Simulation summary

crystal	symmetry	theory	remark	enthalpy of mixing ΔH_mix from the F-43m end members HfTiNi4 and HfTiW4 [meV/atom]
HfTiNi2W2	Imm2	LDA	doubtful: it includes the strain energy of another functional's geometry	142.5